Simulation summary

formula  case  functional  remark  distance between the attacked La and the leaving O [angstrom]  internuclear distance r between the target lanthanum and the molecule's hydrogen atom that attacks it [angstrom]  distance of the transferred hydrogen from the incoming molecule's attacking hydrogen [angstrom]  separation between the departing oxygen and the hydrogen being transferred [angstrom]
La2Si2O7 in non-crystalline form  reaction La-O + H2 → La-H + H-O of one molecule with one La-O bond, at one 2.36 Å bond picked for a low transition state and for a low product, with the attacked La bonded to 7 O, and the leaving O to 3 La at angles of 109° and 110° to the bond, in the product  r²SCAN+rVV10  a learned potential made the glass; other bonds change too; the attacked bond doesn't fully break  2.59  2.37  2.91  0.98